{"compound": "O9 Sn1 Sr3 Ti2", "space_group": "P-3m1", "system": "[11-20] axis strained uniaxially by -3.6%", "method": "r²SCAN", "computed smallest direct gap [eV]": 3.111}
{"compound": "Al4SnO8", "space_group": "C2/m", "method": "HSE", "computed smallest direct gap [eV]": 5.548}